Computed values

diffusion of the pair of substitutional Sb and a vacancy on Si sites along the (101) twin boundary in MnP-type NiSi; PBEsol (remark: not checked against measurements); defect segregation energy, E_seg, from the NiSi bulk to the boundary (negative for attraction) -0.33 eV